First-principles data

Within DFT-r2SCAN, the P-Be pair (P(In)–Be(In)) in zinc-blende InP (charge -1) is found to have a net Bader charge of one phosphorus atom located 3.9 Å from the centre of the defect of -1.04 e, a net Bader charge of one phosphorus atom located 4.7 Å from the centre of the defect of -0.74 e, a ⟨q_Bader⟩ over 2 In atoms at 5.3 Å from the defect centre of 0.81 e, a ⟨q_Bader⟩ over 2 In atoms at 5.7 Å from the defect centre of 0.81 e, a net Bader charge of one indium atom located 5.9 Å from the centre of the defect of 0.81 e and a net Bader charge of one indium atom located 6.6 Å from the centre of the defect of 0.79 e. the reaction Ni(CH3CH(CH2)NCHCHNCH(CH3)CH3)(iPr-dad)* → Ni(iPr-dad)* + CH3CH(CH2)NCHCHNCH(CH3)CH3* on Al-terminated NiAl(100) (iPr-dad: 1,4-diisopropyl-1,4-diazabutadiene) was studied in harmonic transition-state theory on rev-vdW-DF2 (remark: this method missed its lab check on barriers; the saddle has no imaginary mode on a rigid slab; DFT didn't follow the whole path), where its log10 of the rate constant of the forward reaction in s⁻¹ at 200 °C equals 4.4, its log10 of the rate constant of the forward reaction in s⁻¹ at 300 °C equals 5.9, its log10 of the rate constant of the forward reaction in s⁻¹ at 400 °C equals 6.9 and its common logarithm of the rate constant of the back reaction in s⁻¹ per site, at 300 °C and unit coverages equals -4.5. Within DFT-r2SCAN, the Se-substituted N dangling bond (three Ga back-bonds) near the Al2SiO5/GaN(0001) interface (1.2 Å into the GaN from interface 2, the N face, (000-1), of GaN against Al2SiO5) (remark: one site in one model; shallow levels aren't counted; includes a wider rearrangement of the stack; the carrier is trapped on other atoms nearby) is found to have a stable defect charge at EF − EV = 0, with EV that of GaN of 1 e and a q(EF = E_CBM), GaN of 0.00 e. The Sc-Be pair (Sc(Al)–Be(Al)) in w-AlN (charge -1, atom: Be with 4 N at 1.78 to 1.92 Å, part of the defect) was studied in HSE06 ΔSCF on r2SCAN geometries (remark: such values missed their lab check, which had only other elements), where its Be 1s BE shift referenced to the beryllium-on-aluminum defect with charge -1 equals 0.01 eV. Within DFT-r2SCAN, an O atom (bonded to 2 Ga and 1 Zn; 3.54 Å from the defect) at an O vacancy holding one H (charge +1; as H on metal; the missing O was bonded to 2 Ga and 1 Zn; nearest metals Ga at 1.7 Å, Zn at 3.0 Å, Ga at 3.0 Å, Ga at 3.2 Å and Ga at 3.5 Å) in amorphous Ga-Zn oxide (Ga:Zn = 2:1) (remark: such values missed their lab check; a learned potential made the glass; includes a lasting rearrangement of the glass) is found to have a nuclear quadrupole coupling constant C_Q of ¹⁷O of 5.35 MHz and an electric-field-gradient (EFG) asymmetry η of 0.45. A C atom (in C4H10Ga; bonded to 2 H, C and Ga; one of 2 alike) of reacted GaEt3 (split into C4H10Ga (on As) and C2H5 (on Ga)) on clean (110)-oriented GaAs surface (coverage 0.74 per nm²) was studied in HSE06 ΔSCF on r2SCAN+rVV10 geometries (remark: not checked against measurements; other products may be lower), where its C 1s core-level shift vs. C bonded to 2 H, C and Ga in gas-phase GaEt3 equals -0.68 eV. Within RPBE + harmonic transition-state theory on rescaled rev-vdW-DF2 geometries and vibrations, N migration toward the interior of ruthenium at its stepped (10-15) surface (the most weakly bound atom of an adsorbed layer of 9.9 N atoms/nm² (10 per cell), with the others left on the surface, from its most stable site on the surface to that up to 2.15 Å deep) (remark: not checked against measurements; metastable, as a structure with two adatoms bonded lies lower; rough, as the saddle is mainly a motion of other atoms; the saddle leads to a state with another adatom moved) is found to have a rate constant at 200 °C expressed as log₁₀(k/s⁻¹) of -3.6, a rate constant at 300 °C expressed as log₁₀(k/s⁻¹) of -0.7 and a rate constant at 400 °C expressed as log₁₀(k/s⁻¹) of 1.4. The Mg-C pair (Mg(Si)–C(Si)) in 4H-SiC (4H polytype, charge -1, spin 1/2, on the quasi-cubic site of Si and the quasi-cubic site of Si, about C1 symmetry, nucleus: C with 3 Si at 1.82 to 1.83 Å and 1 Mg at 2.08 Å, 3.42 Å from the atom with the most spin) was studied in PBEsol on HSE06 geometries, where its net spin within the atom's Voronoi cell equals 0.028 electrons. Within r2SCAN+rVV10 on r2SCAN geometries, an extra Ca atom in amorphous Ga2O3 (charge +2, mean over cells) (remark: not checked against measurements; a learned potential made the glass; a lower path may be missing) is found to have a barrier to diffuse 10 Å from its lowest-energy site of 3.39 eV. Within RPBE on r2SCAN geometries, Sb migration by the vacancy mechanism in RuTi (Pm-3m) (on Ru's site, paired with a vacancy of Ru) (remark: not checked against measurements; a structure wasn't relaxed in its final electronic state) is found to have a solute–vacancy binding energy (positive = attractive) of 0.30 eV. Within optB88-vdW//rev-vdW-DF2, the reaction Zr(CH3O)(MeCp)2(CH3)(g) + 25/6 AlH3(N(CH3)3)(g) → ZrAl3(s) + 7/6 Al(MeCp)(g) + cyclo[C(CH2)CHCHCHCH](g) + 25/6 N(CH3)3(g) + CO(g) + 55/6 H2(g) (remark: this method missed its lab check, putting depositions too far uphill) is found to have a ΔE_elec of reaction of 6.72 eV, a ΔrG at 200 °C, pi = 1 bar for every gas of -1.09 eV, a ΔrG at 300 °C, pi = 1 bar for every gas of -2.51 eV and a ΔrG at 400 °C, pi = 1 bar for every gas of -3.94 eV. Within LAK on r2SCAN geometries, an O atom (bonded to 2 In and 1 Ga; 3.60 Å from the defect) at an O vacancy holding one H (charge -1; as H on metal; the missing O was bonded to 2 In and 1 Ga; nearest metals Zn at 1.6 Å, Ga at 1.7 Å, In at 2.3 Å, In at 2.5 Å and In at 3.7 Å) in amorphous oxide with a metal composition of In:Ga:Zn = 1:2:1 (remark: such values missed their lab check; a learned potential made the glass; metals trap two of the electrons, and in HSE06 such forms are almost never as stable as charge +1) is found to have a nuclear quadrupole coupling constant C_Q of ¹⁷O of 4.88 MHz.